First-principles data

## monoclinic Zn7Pt4Ca3 in C2/m, no. 12
DFT (r2SCAN) results
Drude plasma frequency: 3.94 eV
Fermi-surface rms average of v_F: 5.27 ×10⁵ m/s
bulk resistivity × electron mean free path: 18.3 ×10⁻¹⁶ Ω m²
minimum unscreened plasma frequency: 3.14 eV
maximum Drude plasma frequency: 4.95 eV
ρ_0λ along the best axis: 12.4 ×10⁻¹⁶ Ω m²